Calculated properties

formula	space group	case	theory	remark	result
IrO2	P42/mnm	Y substituting for Ir, 1 in 8	PBEsol	-	substitutional energy -5.44 eV
Sn3Ir4La2Ge	#115	neutral v_Ir center (site 3 of 3), supercell size: 30 atoms	r2SCAN	-	mean outward relaxation of the nearest neighbours around the defect -0.087 Å; largest host-atom relaxation distance 0.362 Å
Sn2Ge2S3Se5	#6	sheet, 2 layers thick	MVS	-	calculated minimum vertical band gap 1.121 eV
bismuth oxyselenide	#139	Si_Se center, 1 in every 5 substituted	HSE06	doubtful: two programs disagree under PBEsol	highest spin magnetic moment among all atomic sites 0.938 Bohr magnetons